Calculations on K2PRb in Fm-3m, no. 225 with r2SCAN yield a computed band gap of 1.52 eV.
With optPBE-vdW, we obtain for a neutral O interstitial in Nb2Pd9Zn in P4/mmm (24-atom cell, from the pure elements) (remark: doubtful: it includes the strain energy of another functional's geometry) a defect formation enthalpy ΔH_f of -0.36 eV.
Calculations on NaCl-type SnTe with HISS yield a computed maximum gap around the Fermi energy of 0.303 eV and a computed electronic gap between occupied and empty levels of 0.303 eV. Experimentally, it has a band gap of 0.3 eV (rock-salt, 0 K, direct).
With HSE06, we obtain for the (001) face of Ca4IrZn in C2/c, no. 15 (film thickness 8.2 Å) an average DOS within approximately ±0.2 eV of the Fermi level of 0.554 states/eV per atom.
Calculations on a (010)-oriented film of HfIn2 (with a thickness of about 14 Å) with HSE06 yield an E_vac − E_F of 3.86 eV.
Calculations on C3OTi4 in Pm-3m, no. 221 with PBEsol yield a transverse wave speed c_T in a polycrystalline solid of 6.196 km s⁻¹ and a Debye characteristic temperature from elastic data of 953.2 K.
With PBEsol+DMFT, we obtain for Ti3Zn in Pm-3m, no. 221 a highest long-lived on-site d-electron moment in the paramagnetic (PM) phase of 0.265 μB, a largest instantaneous d-electron local moment of 1.720 μB and a quasiparticle mass enhancement factor m*/m_b of 1.288.
With vdW-DF-cx, we obtain for the (110) face of Ag3Al3Cu in I4mm, no. 107 (film thickness 6.3 Å) (remark: doubtful: it includes the strain energy of another functional's geometry) an E_surf of 1.29 J m⁻².
Calculations on the (010) face of Al2As3B in Imm2, no. 44 (film thickness 22.8 Å) with PBEsol yield a computed smallest direct gap of 0.673 eV.
With PBEsol, we obtain for Co5Cr2Mo in Cmmm, no. 65 a bulk modulus B_0 of 285 GPa.
With PET-OMat-S (machine-learned potential), we obtain for Ge4SiTa3 in P-43m, no. 215 a V/N of 24.6 A^3/atom.
With MS2, we obtain for S substituting for N (next to 6 W) in W2MoN3 in P-6m2 (1 in 12) (remark: doubtful: it includes the strain energy of another functional's geometry) a ΔE_sub of 2.18 eV.